Computed values

* regular arsenic-arsenic bond near the interface of Al₂O₃ with the arsenic-terminated (001) face of GaAs, 1.0 Å into the GaAs from interface 1, the upper As-terminated (001) face of GaAs against Al2O3, total charge +1, reaction: among the atoms of As-H-As, a step that breaks As-As and As-H and forms As-As and As-H: DFT (r2SCAN) (remark: one path at one site in one model; a more direct path may be much lower; only H's modes are counted, with one too many at the saddle; not checked against measurements) zero-point energy of the transition state minus that of the reactant state, with hydrogen -0.039 eV, ZPE correction to E_a,fwd with D in place of H -0.028 eV, zero-point energy correction to the reverse barrier for hydrogen -0.028 eV, change in reverse barrier height due to zero-point energy, D case -0.020 eV, ZPE correction to ΔE_rxn with ordinary hydrogen (protium) -0.011 eV, zero-point energy correction to the reaction energy, with deuterium -0.008 eV
* Si dangling bond back-bonded to three Si atoms near the SiO₂/Si(001) interface, 0.7 Å into the Si from interface 2, total charge 0, reaction: Si-F + H2O → Si-OH + HF: DFT (r2SCAN) (remark: one path at one site in one model; only H's modes are counted, with one too many at the saddle; not checked against measurements) zero-point energy of the transition state minus that of the reactant state, with hydrogen -0.100 eV, ZPE correction to E_a,fwd with D in place of H -0.071 eV, zero-point energy correction to the reverse barrier for hydrogen -0.078 eV, change in reverse barrier height due to zero-point energy, D case -0.055 eV, ZPE correction to ΔE_rxn with ordinary hydrogen (protium) -0.022 eV, zero-point energy correction to the reaction energy, with deuterium -0.016 eV
* a Si dangling bond (backed by two Si and one O) near the interface of La-doped HfO2/SiO2 on Si(001), 0.5 Å into the Si from interface 1, the upper (001) face of Si against SiO2, total charge +1, reaction: Si-H → bare Si + H in a nearby bond: DFT (r2SCAN) (remark: one path at one site in one model; only H's modes are counted; the same calculation in HSE06 missed its lab check) zero-point energy of the transition state minus that of the reactant state, with hydrogen -0.063 eV, ZPE correction to E_a,fwd with D in place of H -0.045 eV, zero-point energy correction to the reverse barrier for hydrogen -0.063 eV, change in reverse barrier height due to zero-point energy, D case -0.045 eV, ZPE correction to ΔE_rxn with ordinary hydrogen (protium) 0.000 eV, zero-point energy correction to the reaction energy, with deuterium 0.000 eV
* regular Si–O bond near the SiO₂/4H-SiC interface on the polar faces, model 4, 1.4 Å into the amorphous SiO2 from interface 1, the Si face, (0001), of 4H-SiC against SiO2, total charge 0, reaction: Si-O + H2O → Si-OH + H-O: DFT (r2SCAN) (remark: one path at one site in one model; only H's modes are counted; not checked against measurements) zero-point energy of the transition state minus that of the reactant state, with hydrogen -0.136 eV, ZPE correction to E_a,fwd with D in place of H -0.096 eV, zero-point energy correction to the reverse barrier for hydrogen -0.131 eV, change in reverse barrier height due to zero-point energy, D case -0.093 eV, ZPE correction to ΔE_rxn with ordinary hydrogen (protium) -0.005 eV, zero-point energy correction to the reaction energy, with deuterium -0.003 eV
* an N dangling bond (backed by two Si) near the interface of nitrided SiO2 on Si0.75Ge0.25(110) strained to Si, 0.3 Å into the amorphous SiO2 from interface 2, total charge 0, reaction: N-H → bare N + H on a nearby anion: DFT (r2SCAN) (remark: one path at one site in one model; only H's modes are counted, with one too many at the saddle; not checked against measurements) zero-point energy of the transition state minus that of the reactant state, with hydrogen -0.110 eV, ZPE correction to E_a,fwd with D in place of H -0.078 eV, zero-point energy correction to the reverse barrier for hydrogen -0.099 eV, change in reverse barrier height due to zero-point energy, D case -0.070 eV, ZPE correction to ΔE_rxn with ordinary hydrogen (protium) -0.011 eV, zero-point energy correction to the reaction energy, with deuterium -0.008 eV